CSe2 [Cmce], at 1.5 GPa
functional: PET-OMAD-S+D3(BJ) (machine-learned potential)
remark: doubtful: it relaxed to a cell whose proportions differ from the given one's by over 8%
min. optical phonon freq. at Γ (imag. as negative): 46.04 cm⁻¹

rhombohedral Pb4SSe2Te [R3m], external pressure of 1.5 GPa
functional: PBEsol
min. optical phonon freq. at Γ (imag. as negative): 40.46 cm⁻¹

rhombohedral Sb2GaP3 [R3], cell parameters taken from In2GaP3
functional: PBEsol
min. optical phonon freq. at Γ (imag. as negative): -53.96 cm⁻¹

Au2ZnSiO4 [I-4], on the lattice of Ag2ZnSiO4
functional: r2SCAN
min. optical phonon freq. at Γ (imag. as negative): -115.1 cm⁻¹

BaWAs3 [C2/m], at 4.5 GPa
functional: r2SCAN
min. optical phonon freq. at Γ (imag. as negative): 53.04 cm⁻¹

rhombohedral Ga3Al2PAs4 [R3m], -2.4% strain along the [11-20] axis, no transverse cell relaxation
functional: r2SCAN
min. optical phonon freq. at Γ (imag. as negative): 48.37 cm⁻¹

tetragonal Cs2O8IBr [I-4m2], biaxially strained by +1.5% in the (001) plane
functional: r2SCAN
min. optical phonon freq. at Γ (imag. as negative): -40.40 cm⁻¹
mean electronic dielectric constant ε∞: 2.424
orientationally averaged refractive index in the long-wavelength limit: 1.557
refractive index difference ne − no: -0.003

tetragonal AuPN2 [I-42d]
functional: BLYP
min. optical phonon freq. at Γ (imag. as negative): 58.39 cm⁻¹

orthorhombic TaNbWSi6 [Fmm2]
functional: PET-MAD-S 1.6 (machine-learned potential)
min. optical phonon freq. at Γ (imag. as negative): 131.5 cm⁻¹

rhombohedral BaSrBiI [R3m]
functional: PET-OMat-S (machine-learned potential)
min. optical phonon freq. at Γ (imag. as negative): 41.41 cm⁻¹

rhombohedral HgMg4SSe4 [R3m]
functional: PBEsol
min. optical phonon freq. at Γ (imag. as negative): 21.61 cm⁻¹

SnZn4Te2Se3 [Cm]
functional: PBEsol
min. optical phonon freq. at Γ (imag. as negative): 37.93 cm⁻¹
mean electronic dielectric constant ε∞: 9.642
orientationally averaged refractive index in the long-wavelength limit: 3.105